{"compound": "Fe8Zn (110)", "space_group": "I4/mmm", "system": "11.9 Å film", "method": "HISS", "magnetic moment [μB/atom]": 2.67}